DFT results

Q: What does G₀W₀@r²SCAN, before the exciton give for NaAlO2 (Pna21)?
A: The theoretical E_g (G0W0, no excitonic correction) is 7.38 eV.

Q: What does G₀W₀@r²SCAN, before the exciton give for Y2ZrMoO8 (No. 82)?
A: The theoretical E_g (G0W0, no excitonic correction) is 4.42 eV.

Task: estimate the G₀W₀@r²SCAN, before the exciton result for scheelite-type barium tungstate (No. 88).
Answer: theoretical E_g (G0W0, no excitonic correction) 7.34 eV

Task: estimate the G₀W₀@r²SCAN, before the exciton result for double perovskite BYNO.
Answer: theoretical E_g (G0W0, no excitonic correction) 4.95 eV

Q: What does G₀W₀@r²SCAN, before the exciton give for Föppl-structure lithium peroxide?
A: The theoretical E_g (G0W0, no excitonic correction) is 6.15 eV.

Task: estimate the G₀W₀@r²SCAN, before the exciton result for magnesium metasilicate (No. 2).
Answer: theoretical E_g (G0W0, no excitonic correction) 7.84 eV